First-principles data

- monoclinic HgCdSTe (P2), (100) in-plane biaxial strain of -1.5%: PET-OMat-S (machine-learned potential) strain energy 2.662 meV per atom, mean in-plane normal stress in the tension-positive convention -1.018 GPa
- SiGe (Cm), -3% uniaxial strain along [100]: PBEsol strain energy 8.414 meV per atom, applied uniaxial stress (σ > 0 for tension) -4.073 GPa
- corundum-type Ta₂Mg₄O₉, ε_biax = +3% in the (112̄0) plane, all other strains zero: PBEsol strain energy 19.02 meV per atom, mean in-plane normal stress in the tension-positive convention 9.448 GPa
- hexagonal HfSiO₄ (hafnium orthosilicate) (P6̄m2), (0001) in-plane biaxial strain of -4.5%: PET-OMAD-S (machine-learned potential) strain energy 37.35 meV per atom, mean in-plane normal stress in the tension-positive convention -5.667 GPa
- LaYAl2O6 (R32), +1.2% uniaxial strain along [11-20]: PET-MAD-S 1.6+D3(BJ) (machine-learned potential) (remark: doubtful: the cells may differ in a second way, such as a distortion that only some of them made, so their differences needn't come from the stated change) strain energy -0.669 meV per atom
- hexagonal MoTiSe₄ (P6̄m2), +2% [0001] uniaxial strain: LDA strain energy 0.929 meV per atom, applied uniaxial stress (σ > 0 for tension) 0.777 GPa
- rhombohedral AlInCdO₄ (R3m), (112̄0) in-plane biaxial strain of -1.6%: MACE-MPA-0+D3(BJ) (machine-learned potential) strain energy 4.675 meV per atom, mean in-plane normal stress in the tension-positive convention -3.734 GPa
- cubic Rb₂SiF₆ (rubidium fluosilicate) (Fm3̄m), ε = +1% along [111], all other strain components zero: PET-MAD-S 1.6 (machine-learned potential) strain energy 0.195 meV per atom, applied uniaxial stress (σ > 0 for tension) 0.373 GPa
- NaLi2Sc3N3Cl3 (Cm), +2.4% biaxial strain in the (010) plane, other dimensions held: PBEsol strain energy 7.348 meV per atom, mean in-plane normal stress in the tension-positive convention 3.137 GPa
- In2AlAsSb2 (Imm2), -3% biaxial strain in the (001) plane: LDA (remark: doubtful) strain energy 13.51 meV per atom
- monoclinic V₂NbTaO₁₀ (Pm), -1% [010] uniaxial strain: MACE-MPA-0 (machine-learned potential) strain energy 0.757 meV per atom, applied uniaxial stress (σ > 0 for tension) -1.780 GPa
- MgSnO2 (P21/m), +3.6% shear strain between [001] and [010]: PET-MAD-S 1.6+D3(BJ) (machine-learned potential) strain energy 4.184 meV per atom, shear stress σs 2.325 GPa
- InGaS2, sheet, +3% uniaxial strain in its plane, at right angles to a shortest lattice vector: PBEsol strain energy 4.911 meV per atom, uniaxial stress as force per unit width (positive for tension) 1.826 N/m
- tetragonal SiC₃ (P4̄m2), (001) in-plane biaxial strain of +3%: GFN1-xTB (tight binding) strain energy 23.27 meV per atom, mean in-plane normal stress in the tension-positive convention 14.49 GPa
- Al2In2BiAs2Sb (Pmm2), -2% uniaxial strain along [010]: PBE strain energy 2.187 meV per atom, applied uniaxial stress (σ > 0 for tension) -1.228 GPa
- In2GaAl2N5 (R3m), +2.4% biaxial strain in the (0001) plane: PBEsol strain energy 14.90 meV per atom, mean in-plane normal stress in the tension-positive convention 7.734 GPa
- YCl₃ (yttrium(III) chloride), nanosheet, biaxially strained in plane by +1.5%: PBEsol strain energy 0.885 meV per atom, mean in-plane stress (σxx + σyy)/2 (negative in compression) 0.364 N/m
- monoclinic Sc₂YN₃ (C2/m), (100) in-plane biaxial strain of +0.5%: PET-OMat-S (machine-learned potential) strain energy 0.764 meV per atom, mean in-plane normal stress in the tension-positive convention 1.970 GPa
- α-magnesium antimonide, (112̄0) in-plane biaxial strain of +0.5%: PET-OMat-S (machine-learned potential) strain energy 0.225 meV per atom, mean in-plane normal stress in the tension-positive convention 0.290 GPa
- rhombohedral ScSb₃Se₄Te₂ (R3m), +2% [0001] uniaxial strain: MACE-MPA-0+D3(BJ) (machine-learned potential) strain energy 1.359 meV per atom, applied uniaxial stress (σ > 0 for tension) 0.787 GPa
- rock-salt strontia, ε = +2% along [001], all other strain components zero: CHGNet 0.3.0 (machine-learned potential) strain energy 2.365 meV per atom, applied uniaxial stress (σ > 0 for tension) 2.264 GPa
- orthorhombic MoW₂Si₆ (C222), +2.4% [100] uniaxial strain: PET-OMAD-S (machine-learned potential) strain energy 7.729 meV per atom, applied uniaxial stress (σ > 0 for tension) 7.588 GPa
- ScInN2 (P3m1), +2.4% biaxial strain in the (0001) plane: PBE strain energy 10.40 meV per atom, mean in-plane normal stress in the tension-positive convention 4.377 GPa
- monoclinic GaIn₄As₂Sb₃ (Cm), (100) in-plane biaxial strain of +0.75%: PET-OMAD-S (machine-learned potential) strain energy 0.901 meV per atom, mean in-plane normal stress in the tension-positive convention 0.617 GPa
- H2PbAlO2F3 (P-1), +1.2% biaxial strain in the (001) plane: PBE strain energy 0.768 meV per atom, mean in-plane normal stress in the tension-positive convention 0.954 GPa
- tetragonal HgCdS₂ (P4̄m2), [110], [001] shear strain component = +4.5%: CHGNet 0.3.0+D3(BJ) (machine-learned potential) strain energy 2.084 meV per atom, shear stress σs 0.480 GPa
- tetragonal Mg₂RbAsSe (I4̄m2), (001) in-plane biaxial strain of -1.5%: PBE+D3(BJ) strain energy 3.337 meV per atom, mean in-plane normal stress in the tension-positive convention -1.145 GPa
- titania(B), ε_biax = -3% in the (001) plane, all other strains zero: Buckingham (force field) strain energy 32.84 meV per atom, mean in-plane normal stress in the tension-positive convention -16.03 GPa
- MgCd2Zn3O6 (C222), +1.5% shear strain between [100] and [010]: SevenNet-0 (machine-learned potential) strain energy 0.509 meV per atom, shear stress σs 0.787 GPa
- monoclinic TiSiO₄ (titanium orthosilicate) (C2), +3% [001] uniaxial strain: r2SCAN strain energy 2.401 meV per atom, applied uniaxial stress (σ > 0 for tension) 0.992 GPa
- tetragonal Y₃Si₆N₁₁ (P4bm), +1% [001] uniaxial strain: MACE-MPA-0+D3(BJ) (machine-learned potential) strain energy 1.049 meV per atom, applied uniaxial stress (σ > 0 for tension) 2.840 GPa
- tetragonal SnTiBa₂O₆ (P4mm), ε = +3% along [110], all other strain components zero: PET-MAD-S 1.6+D3(BJ) (machine-learned potential) strain energy 10.43 meV per atom, applied uniaxial stress (σ > 0 for tension) 7.850 GPa